Within PBEsol on r²SCAN+rVV10 geometries, bulk layered hexagonal (P63/mmc) ZnO (remark: not checked against measurements) is found to have an energy relative to the bulk wurtzite (P63mc) phase of 122.7 meV per cation.